amorphous Al2O3 with 7.2 OH per nm², CF3COOH adsorbed, 1.11 nm² cell, gas at 10 Pa | transition-state theory on ωB97M-V//r2SCAN+rVV10 (remark: not checked against measurements; one patch of a glass that a learned potential made; the slab has a lower form) | log10 of the equilibrium fractional coverage by the intact molecule, ignoring reactions (250 °C): -1.9
amorphous HfO2 with 6.7 OH/nm², (cyclopentadienyl)tris(dimethylamido)zirconium adsorbed, surface cell area 1.19 nm², p = 10 Pa | transition-state theory on rev-vdW-DF2//r2SCAN+rVV10 (remark: not checked against measurements; includes a rearrangement of the surface; one patch of a glass that a learned potential made) | log10 of the equilibrium fractional coverage by the intact molecule, ignoring reactions (250 °C): -5.5
a-Si3N4 slab terminated by NH2 (4.3 nm⁻²) and NH (4.3 nm⁻²), H2O adsorbed on a full inhibitor layer of hexafluoroacetylacetone (enol) (bound by Hhfac + NH2* → C5HO2F6* + NH3; 1.7 per nm²), surface cell area 1.16 nm², p = 10 Pa | transition-state theory on optB88-vdW//r2SCAN+rVV10 (remark: r2SCAN+rVV10 missed its lab check on layers' densities and losses; one patch of a glass that a learned potential made; the slab has a lower form) | log10 of the equilibrium fractional coverage by the intact molecule, ignoring reactions (250 °C): -8.2
bare TiN(100), tricarbonyl(2,3-dimethylbutadiene)ruthenium adsorbed on a full inhibitor layer of butylphosphonic acid (bound by BuPO3H2 → PC4H10O3* + ½ H2; 5.6 per nm²), 1.78 nm² cell, gas at 10 Pa | transition-state theory on r2SCAN+rVV10 (remark: not checked against measurements; with estimated vibrations) | log10 of the equilibrium fractional coverage by the intact molecule, ignoring reactions (250 °C): -11.1